{"compound": "Ni(VO)2(PO4)2", "space_group": "P21/c", "method": "r²SCAN+U", "formation energy [eV/atom]": -2.37}
{"compound": "CsTlF3", "space_group": "Fm-3m", "method": "r2SCAN meta-GGA", "formation energy [eV/atom]": -2.44}
{"compound": "ZnC2S2O6F6", "space_group": "R-3", "method": "r²SCAN+rVV10", "formation energy [eV/atom]": -1.60}
{"compound": "ikunolite (Bi4S3)", "space_group": "R-3m", "method": "r²SCAN+rVV10", "formation energy [eV/atom]": -0.28}
{"compound": "LaCu4P3", "space_group": "P4/nmm", "method": "r2SCAN meta-GGA", "formation energy [eV/atom]": -0.56}
{"compound": "MgSiAsP", "space_group": "I212121", "method": "r2SCAN meta-GGA", "formation energy [eV/atom]": -0.47}
{"compound": "alpha-LiNbWO6", "method": "r2SCAN meta-GGA", "formation energy [eV/atom]": -2.58}
{"compound": "Na2PdH4", "space_group": "I4/mmm", "method": "r2SCAN meta-GGA", "formation energy [eV/atom]": -0.32}
{"compound": "Sr2SiTe2S2", "space_group": "P21/m", "method": "r²SCAN+rVV10", "formation energy [eV/atom]": -1.53}
{"compound": "RbCr3O8", "space_group": "C2/m", "method": "r²SCAN+U", "formation energy [eV/atom]": -1.96}
{"compound": "W2MoS6", "space_group": "P3m1", "method": "r²SCAN+rVV10", "formation energy [eV/atom]": -0.93}
{"compound": "BaLaGa3O7", "space_group": "Cmm2", "method": "r2SCAN meta-GGA", "formation energy [eV/atom]": -2.67}
{"compound": "orthorhombic Ba2LaCu3O7", "method": "r2SCAN meta-GGA", "formation energy [eV/atom]": -2.03}
{"compound": "CaH4P2O8", "space_group": "P-1", "method": "r2SCAN meta-GGA", "formation energy [eV/atom]": -2.08, "measured": "formation enthalpy -744.4 kcal/mol (298 K, precipitated)"}
{"compound": "AlCrF6", "space_group": "R-3", "method": "r²SCAN+U", "formation energy [eV/atom]": -3.46}
{"compound": "Fr3Fe2Cl9", "space_group": "P63/mmc", "method": "r²SCAN+U+rVV10", "formation energy [eV/atom]": -1.67}